At the rev-vdW-DF2 level, the reaction Ru(CH2CHCHCH2)(PhEt)* + O* → Ru(cyclo[C(CHCH3)CHCHCHCHCH])(CH2CHCHCH2)* + OH* on Ru(0001) precovered with 5.0 O per nm² (1.59 nm² cell, PhEt: ethylbenzene) shows a d(C–H) at the transition state for the bond being cleaved of 1.47 Å, a TS H···O distance (bond formation) of 1.13 Å, a modulus of the imaginary harmonic frequency of the transition structure on a rigid slab of 765 1/cm, a Bader charge on the adsorbate in the transition state (net) of -0.73 e and a zero-point energy correction to the forward activation energy of -0.12 eV.
At the rev-vdW-DF2 level, the reaction Cu(hfac)(cod)* → Cu(cyclo[CCH2CH2CHCHCH2CH2CH])(hfac)* + H* on Al-terminated θ-CuAl2(001) precovered with 1.6 hfac per nm² (1.83 nm² cell, cod: 1,5-cyclooctadiene, hfac: hexafluoroacetylacetonate) (remark: the barrier may be far too high, as the path may not begin at the reactant's lowest pose; the surface itself rearranges; the layer rearranges into a higher form than its reference, and a lower one may exist) shows a d(C–H) at the transition state for the bond being cleaved of 1.60 Å, a modulus of the imaginary harmonic frequency of the transition structure on a rigid slab of 1135 1/cm, a Bader charge on the adsorbate in the transition state (net) of -3.35 e and a zero-point energy correction to the forward activation energy of -0.19 eV.
According to rev-vdW-DF2, the reaction Rh(C2H4)2(Cp)* → Rh(cyclo[CCHCHCHCH])(C2H4)2* + H* on Rh(211) precovered with 11.2 H per nm² (1.78 nm² cell) has a d(C–H) at the transition state for the bond being cleaved of 1.64 Å, a modulus of the imaginary harmonic frequency of the transition structure on a rigid slab of 737 1/cm, a Bader charge on the adsorbate in the transition state (net) of -0.17 e and a zero-point energy correction to the forward activation energy of -0.14 eV.
At the rev-vdW-DF2 level, CCHCHCHCHC(a) → CCHCHCHCC(a) + H(a) on the Pt(111) facet shows a d(C–H) at the transition state for the bond being cleaved of 1.44 Å, a modulus of the imaginary harmonic frequency of the transition structure on a rigid slab of 991 1/cm, a Bader charge on the adsorbate in the transition state (net) of -0.26 e and a zero-point energy correction to the forward activation energy of -0.21 eV.
At the rev-vdW-DF2 level, the conversion of surface-bound CH3OH to surface-bound CH2OH and one H adatom on Ir(211) with acac preadsorbed at an areal density of 1.6 nm⁻² (1.82 nm² cell, acac: acetylacetonate) (remark: the layer has a lower arrangement that the search missed; the layer rearranges into a higher form than its reference, and a lower one may exist; the search may have missed a lower arrangement of the layer) shows a d(C–H) at the transition state for the bond being cleaved of 1.39 Å, a modulus of the imaginary harmonic frequency of the transition structure on a rigid slab of 741 1/cm, a Bader charge on the adsorbate in the transition state (net) of 0.09 e and a zero-point energy correction to the forward activation energy of -0.15 eV.
According to rev-vdW-DF2, CH3_ads → CH2_ads + H_ads on aluminum-terminated Ni2Al3(10-11) has a d(C–H) at the transition state for the bond being cleaved of 1.63 Å, a modulus of the imaginary harmonic frequency of the transition structure on a rigid slab of 1325 1/cm, a Bader charge on the adsorbate in the transition state (net) of -1.44 e and a zero-point energy correction to the forward activation energy of -0.17 eV.
According to rev-vdW-DF2, the reaction Ru(C6H6)(chd)* → Ru(cyclo[CCHCHCHCHCH])(chd)* + H* on Al-terminated RuAl(100) precovered with 1.2 chd per nm² (1.61 nm² cell, chd: 1,3-cyclohexadiene) (remark: the barrier may be too low, as DFT didn't follow the whole path) has a d(C–H) at the transition state for the bond being cleaved of 1.55 Å, a modulus of the imaginary harmonic frequency of the transition structure on a rigid slab of 744 1/cm, a Bader charge on the adsorbate in the transition state (net) of -1.51 e and a zero-point energy correction to the forward activation energy of -0.20 eV.
According to rev-vdW-DF2, the reaction CH2C* → CHC* + H* on Al-terminated D023-ZrAl3(110) has a d(C–H) at the transition state for the bond being cleaved of 1.90 Å, a modulus of the imaginary harmonic frequency of the transition structure on a rigid slab of 726 1/cm, a Bader charge on the adsorbate in the transition state (net) of -2.53 e and a zero-point energy correction to the forward activation energy of -0.18 eV.
According to rev-vdW-DF2, the reaction Co(tmeda)Cl2* → Co(CH3N(CH2)CH2CH2N(CH3)CH3)Cl2* + H* on Co/Si-terminated CoSi(100) precovered with 14.1 Si per nm² (1.56 nm² cell, tmeda: tetramethylethylenediamine) (remark: the surface itself rearranges) has a d(C–H) at the transition state for the bond being cleaved of 2.02 Å, a modulus of the imaginary harmonic frequency of the transition structure on a rigid slab of 127 1/cm, a Bader charge on the adsorbate in the transition state (net) of -1.04 e and a zero-point energy correction to the forward activation energy of -0.19 eV.
At the rev-vdW-DF2 level, CH2CHCH2_ads → CH2CHCH_ads + H_ads on aluminum-terminated NiAl(100) shows a d(C–H) at the transition state for the bond being cleaved of 1.57 Å, a modulus of the imaginary harmonic frequency of the transition structure on a rigid slab of 1037 1/cm, a Bader charge on the adsorbate in the transition state (net) of -1.71 e and a zero-point energy correction to the forward activation energy of -0.19 eV.
According to rev-vdW-DF2, C2H6_ad → C2H5_ad + H_ad on the (010) facet of ScSi terminated by both Sc and Si (axis lengths c < a < b) has a d(C–H) at the transition state for the bond being cleaved of 1.72 Å, a modulus of the imaginary harmonic frequency of the transition structure on a rigid slab of 959 1/cm, a Bader charge on the adsorbate in the transition state (net) of -0.74 e and a zero-point energy correction to the forward activation energy of -0.21 eV.